First-principles data

r2SCAN on r2SCAN+rVV10 geometries predicts that a C atom (in C5H9N2, which has no bond to the surface; bonded to H and 2 N) of reacted 1,3-dimethylimidazol-2-ylidene (turned into C5H9N2 (with H from the slab, with no bond to the surface)) on OH/H-terminated Si(100)-(2×1) (one of each per dimer, all OH on the same side of the dimer row) (coverage 0.85 × 10¹⁴ cm⁻²) (remark: other products may be lower) has a Bader charge of C (ground state) of 0.96 e.
r2SCAN on r2SCAN+rVV10 geometries predicts that a C atom (bonded to 2 O and C) of intact adsorbed tBuCOOH on non-crystalline Al2O3 carrying 7.2 OH per nm² of surface (coverage 0.90 × 10¹⁴ cm⁻²) (remark: one small patch, and a learned potential made the glass; the surface is metastable, as it has a lower form; less sure, as electrons probably drifted into a level that the hole pulls down) has a Bader charge of C (with the core hole, counting its charge) of 0.48 e and an adsorbate's gain of Bader electrons with the core hole (which overstates the charge transfer) of 0.19.
r2SCAN on r2SCAN+rVV10 geometries predicts that a C atom (bonded to 3 H and C) of intact adsorbed MeCHO on bare Mo(110) (coverage 0.89 per nm²) has a Bader charge of C (ground state) of 0.05 e, a Bader charge of C (with the core hole, counting its charge) of -1.11 e and an adsorbate's gain of Bader electrons with the core hole (which overstates the charge transfer) of 0.47.
r2SCAN meta-GGA gives the (C_O–C_Si) defect complex in alpha-quartz O2Si (space group P3_221, No. 154) (charge 0, atom: C with 2 O at 1.33 to 1.34 Å and 1 C at 1.36 Å, part of the defect) a Bader charge of C (ground state) of 1.07 e.